{"formula": "clean Ir(111)", "case": "ordered monolayer of the carboxylic acid C12H25NO2 (R-COOH → RCOO* + ½ H2, R = 11-aminoundecyl), packing density 4.49 molecules/nm², 2 per supercell", "xc": "rev-vdW-DF2", "remark": "this kind of calculation missed its lab check; such tilts were far too large", "mean tilt angle θ of the tails relative to the surface normal [deg]": 38.5}
{"formula": "Al(iPr-amd) adsorbed on Al-terminated Ni2Al3(10-11)", "case": "iPr-amd: N,N'-diisopropylacetamidinate", "xc": "rev-vdW-DF2", "q_Bader(ads) [e]": -1.69, "work function shift on adsorption at 1 adsorbate per 1.93 nm² [eV]": -0.58, "highest unscaled harmonic adsorbate frequency ω_max [cm⁻¹]": 3025}
{"formula": "a rearranged form of bare β-Si3N4(0001), after adsorbing 5.3 H per nm²", "case": "1.50 nm² cell", "xc": "HSE06//r²SCAN+rVV10", "remark": "a rebuilt layer, which a real surface needn't reach", "modification-induced vacuum level shift, measured against the potential deep inside the slab [eV]": -1.01}
{"formula": "Si0.5Ge0.5(100)-(2×1), with one H on each dimer atom", "case": "etch step (*Ge)2(*SiH)Ge• + IF5(g) → (*Ge)2(*SiH)GeF + IF4(g) (the dangling bond taking F from IF5), 1.22 nm² cell", "xc": "r²SCAN+rVV10", "remark": "one random arrangement of the alloy", "Ge-F distance at the transition state (a bond that the reaction forms) [Å]": 2.52, "scissile F–I bond length in the transition structure [Å]": 1.92}
{"formula": "oxidation of the Ge-Ge bond of cluster-model germanium, GeH2(OH)-GeH3, by H2O2 with added NH3 in water", "case": "+3 explicit H2O, [etchant] = 1 mol/L, preassociated, alternative to the lowest path, stepwise oxidation", "xc": "r²SCAN-D4/SMD//B3LYP-D4", "remark": "this method missed its lab check; ωB97M-V's barriers for Ge and SiGe are far above those from measured etch rates", "Δ‡G at 25 °C (greatest increase from the reactants or any preceding local minimum) [kJ mol⁻¹]": 63.2}
{"formula": "Si4O5N2 glass", "case": "reaction Si-N + HBr → Si-Br + H-N of one molecule with one Si-N bond, attack at Si bearing 3 O and 1 N, one 1.73 Å bond chosen as representative, leaving N attached to 3 Si with its other bonds 111° and 117° from it", "xc": "rev-vdW-DF2 on r²SCAN+rVV10 geometries", "remark": "not checked against measurements; a learned potential made the glass", "ΔE(free molecule + empty glass → pre-reaction complex) [eV]": -0.39}
{"formula": "AlAs (110) surface, otherwise clean", "case": "reaction AsH2* → AsH* + H* (decomposition of an adsorbed fragment; the group's H moves to a surface As atom that is three or more bonds from its site) at two bonded surface atoms (Al-AsH2 and As-H), slab model with a 1.36 nm² lateral cell", "xc": "rev-vdW-DF2//r²SCAN+rVV10", "remark": "not checked against measurements", "reaction energy (ΔE_rxn) [eV]": 0.87}
{"formula": "the reaction MoF6* → MoF5* + F* on Si-terminated tetragonal MoSi2(112) precovered with 6.5 CH3 per nm²", "case": "1.24 nm² cell", "xc": "optB88-vdW//rev-vdW-DF2", "remark": "the same calculation in rev-vdW-DF2 missed its lab check on clean surfaces' barriers; the layer has a lower arrangement that the search missed; the saddle has no imaginary mode on a rigid slab; the surface itself rearranges; the layer rearranges into a higher form than its reference, and a lower one may exist; may include a further rebuilding of the surface; the saddle is mainly another motion than the bond's breaking; the clean surface's value is doubtful", "ΔETS relative to the clean surface (gas-phase reference for both) [eV]": 1.65}